DFT results

At the r2SCAN meta-GGA level, the W-F pair (W on Mo's site and F off-centre on a vacant Mo site) in Mo in Im-3m (108-site supercell, 3.44 Å apart, on lattice sites 2.73 Å apart, sharing no host neighbours, F beside 5 Mo) (remark: this method missed its lab check on indium's pairs in Cu and Ag; may include binding to the vacancy beside F) shows a binding energy (positive for attraction) of -0.052 eV.